First-principles data

* Hf3N7V4 (C2/m): r2SCAN meta-GGA calculated electronic band gap 0.00 eV
* Al5Sr2Zn3 (P-4m2): HSE06 hybrid DFT calculated electronic band gap 0.00 eV
* rubidium hexafluorotantalate (R-3m): HSE06 hybrid DFT calculated electronic band gap 8.53 eV
* As3Ti2Y (I4/mmm): PBEsol+DMFT calculated electronic band gap 0.00 eV
* Lu3O (P63/mcm), at the lattice parameters of Sc3O: HSE12s+SOC calculated electronic band gap 0.00 eV
* Ag3In5 (Pmmm): HSE06 hybrid DFT calculated electronic band gap 0.00 eV
* C6F4I2 (P21/c), biaxial ε∥ = -1%, (001) plane: HSE06+D3 calculated electronic band gap 4.05 eV
* ordered CdPbSe0.5Te1.5 (Fmm2): DFT (PBEsol) calculated electronic band gap 0.53 eV
* CaF2 (P63/mmc), at 4 GPa: DD-RSH-CAM calculated electronic band gap 11.95 eV [experiment: CaF2 (Fm-3m) at ambient pressure: band gap = 12.0 eV (approximate value)]
* Hf4InPt4Sb2Tl (I-4): WC calculated electronic band gap 0.83 eV
* Sc6Se2Zn (P-62m): r2SCAN meta-GGA calculated electronic band gap 0.00 eV
* CuLaO3 (Pm-3m), at 16 GPa: HSE06 hybrid DFT calculated electronic band gap 0.00 eV